{"compound": "Br3 K4 P3", "space_group": "#8", "system": "at 4.5 GPa", "method": "GGA-PBE", "volume per atom [Å³/atom]": 28}